Q: What does EAM (force field) give for L10 NiFe (P4/mmm) (+1.5% biaxial strain in the (001) plane)?
A: The energy relative to the unstrained cell is 1.556 meV/atom and the mean in-plane stress, positive in tension is 1.292 GPa.

Task: estimate the MACE-MPA-0 (machine-learned potential) result for titanium orthosilicate (TiSiO4) (I41md, No. 109) (-1.5% biaxial strain in the (100) plane).
Answer: energy relative to the unstrained cell 8.802 meV/atom and mean in-plane stress, positive in tension -10.41 GPa

Q: What does SevenNet-0 (machine-learned potential) give for Ta7Co6 mu phase (+1.5% shear strain between [0001] and [11-20])?
A: The energy relative to the unstrained cell is 0.200 meV/atom and the shear stress is 0.299 GPa.

Task: estimate the PET-OMat-S (machine-learned potential) result for tetragonal BaO2 (I4/mmm) (-1% uniaxial strain along [100]).
Answer: energy relative to the unstrained cell 0.521 meV/atom and uniaxial stress, positive in tension -0.963 GPa

Task: estimate the PET-OMAD-S (machine-learned potential) result for ZrTi2O (Cmmm, No. 65) (+1.8% shear strain between [001] and [100]).
Answer: energy relative to the unstrained cell 0.669 meV/atom and shear stress 0.793 GPa

Task: estimate the PET-OMAD-S (machine-learned potential) result for CoPdPt2Ge2Si2 (I4mm) (+1.5% biaxial strain in the (001) plane).
Answer: energy relative to the unstrained cell 4.732 meV/atom and mean in-plane stress, positive in tension 3.485 GPa

Q: What does DFT-PBE give for a sheet of W2S3Se (+1% uniaxial strain along a shortest lattice vector)?
A: The energy relative to the unstrained cell is 1.109 meV/atom and the uniaxial stress, positive in tension is 1.278 N/m.

Q: What does GFN1-xTB (tight binding) give for Ga4As3Bi (Pmm2, No. 25) (-1.5% biaxial strain in the (001) plane)?
A: The energy relative to the unstrained cell is 2.746 meV/atom and the mean in-plane stress, positive in tension is -1.083 GPa.

Q: What does MACE-MPA-0 (machine-learned potential) give for ordered InSe0.5S0.5 (Pmn21, No. 31) (+1.6% biaxial strain in the (001) plane)?
A: The energy relative to the unstrained cell is 1.598 meV/atom and the mean in-plane stress, positive in tension is 0.567 GPa.

Q: What does PET-OMAD-S (machine-learned potential) give for Ga2Al2P3As (Cm) (+0.5% uniaxial strain along [001])?
A: The energy relative to the unstrained cell is 0.167 meV/atom and the uniaxial stress, positive in tension is 0.531 GPa.

Q: What does SevenNet-l3i5 (machine-learned potential) give for RbCl (Pm-3m) (+1.2% uniaxial strain along [110])?
A: The energy relative to the unstrained cell is 0.237 meV/atom and the uniaxial stress, positive in tension is 0.195 GPa.

Task: estimate the PET-OMAD-S+D3(BJ) (machine-learned potential) result for gamma-tellurium dioxide (+1.6% uniaxial strain along [100]) (remark: doubtful: it relaxed to a cell whose proportions differ from the given one's by over 8%).
Answer: energy relative to the unstrained cell 2.371 meV/atom and uniaxial stress, positive in tension 3.435 GPa

Task: estimate the DFT-PBE result for Al4TeSeS2 (P3m1) (+0.5% biaxial strain in the (0001) plane) (remark: doubtful: it includes the strain energy of another functional's geometry).
Answer: energy relative to the unstrained cell -1.768 meV/atom

Task: estimate the PBE+D3 result for ordered Sn0.5Si0.5O2 (Cmmm, No. 65) (-1.6% uniaxial strain along [100]).
Answer: energy relative to the unstrained cell 3.131 meV/atom and uniaxial stress, positive in tension -6.111 GPa

Q: What does DFT-PBEsol give for CdZnSSe (R3m) (+1% biaxial strain in the (0001) plane, other dimensions held)?
A: The energy relative to the unstrained cell is 1.887 meV/atom and the mean in-plane stress, positive in tension is 1.263 GPa.

Task: estimate the PET-OMat-S (machine-learned potential) result for Rh3Co7 (P3m1, No. 156) (-1% biaxial strain in the (0001) plane).
Answer: energy relative to the unstrained cell 3.113 meV/atom and mean in-plane stress, positive in tension -4.350 GPa

Task: estimate the DFT-PBEsol result for In5N2P2As (I-4m2, No. 119) (-2% biaxial strain in the (001) plane).
Answer: energy relative to the unstrained cell 5.501 meV/atom and mean in-plane stress, positive in tension -1.950 GPa

Task: estimate the DFT (LDA) result for an isolated sheet of ordered Sn0.5Ge0.5Se (-1% uniaxial strain along a shortest lattice vector).
Answer: energy relative to the unstrained cell 0.433 meV/atom and uniaxial stress, positive in tension -0.323 N/m

Task: estimate the GFN1-xTB (tight binding) result for fluorite-type CoSi2 (Fm-3m) (-3% biaxial strain in the (001) plane, other dimensions held).
Answer: energy relative to the unstrained cell 31.34 meV/atom and mean in-plane stress, positive in tension -13.41 GPa

Task: estimate the CHGNet 0.3.0+D3(BJ) (machine-learned potential) result for rutile stannic oxide (P42/mnm, No. 136) (-1.5% uniaxial strain along [001]).
Answer: energy relative to the unstrained cell 1.999 meV/atom and uniaxial stress, positive in tension -3.279 GPa

Task: estimate the rigid-ion Morse (force field) result for ordered Ge0.25Si0.75O2 (C2, No. 5) (+1.2% biaxial strain in the (001) plane).
Answer: energy relative to the unstrained cell 0.458 meV/atom and mean in-plane stress, positive in tension 0.389 GPa

Q: What does PET-OMat-S (machine-learned potential) give for TbIrSi2 (Immm) (-3% uniaxial strain along [100])?
A: The energy relative to the unstrained cell is 8.538 meV/atom and the uniaxial stress, positive in tension is -4.895 GPa.

Task: estimate the DFT-PBE result for BaPbZr2O6 (Pmm2, No. 25) (+1.6% uniaxial strain along [001], other dimensions held).
Answer: energy relative to the unstrained cell 1.938 meV/atom and uniaxial stress, positive in tension 2.365 GPa

Q: What does DFT-PBE give for an isolated sheet of boron nitride (BN) (+0.75% biaxial strain in its plane)?
A: The energy relative to the unstrained cell is 2.856 meV/atom and the mean in-plane stress, positive in tension is 2.572 N/m.